Calculated properties

DFT (r2SCAN) run on lutetium disilicate [C2/m, monoclinic] finished: highest directional κL at room temperature (r2SCAN) = 11.28 W/(m·K)